Ga5B3Sb8 [No. 160] | PET-MAD-S 1.6 (machine-learned potential) (remark: metallic, and in good metals electrons carry most of the heat; the lattice part leaves out scattering by electrons, so may be too high) | lowest zone-center optical phonon frequency (negative if imaginary) 27.61 cm^-1 | average lattice thermal conductivity at 300 K 22.46 W/(m K) | phonon thermal conductivity κph in the plane normal to c at 300 K 24.98 W/(m K) | lattice thermal conductivity parallel to c (300 K) 17.41 W/(m K) | orientation-averaged phonon thermal conductivity at 300 K for isotopically pure material 23.20 W/(m K)
LiPF6 [Fm-3m] | vdW-DF3-opt1 | lowest zone-center optical phonon frequency (negative if imaginary) -67.04 cm^-1
Ca3Hf2O7 [I4/mmm] | hybrid DFT (HSE06) | lowest zone-center optical phonon frequency (negative if imaginary) -144.4 cm^-1
GaAl3PAs3 [No. 38], +3% equibiaxial strain in (001) | DFT (r2SCAN) | lowest zone-center optical phonon frequency (negative if imaginary) 76.06 cm^-1 | average lattice thermal conductivity at 300 K 40.88 W/(m K) | orientation-averaged phonon thermal conductivity at 300 K for isotopically pure material 41.52 W/(m K)